DFT results

At the MN12-L level, MoV$_2$N (P4/nmm, tetragonal) shows a density of states within about 0.2 eV of the Fermi level of 0.591 states/eV per atom.